[DFT-r2SCAN] Ba₂Cu₂AsP (P6̄m2): average QTAIM atomic volume of Ba = 26.3 Å³, average QTAIM atomic volume of Cu = 17.9 Å³, average QTAIM atomic volume of As = 29.1 Å³, average QTAIM atomic volume of P = 27.9 Å³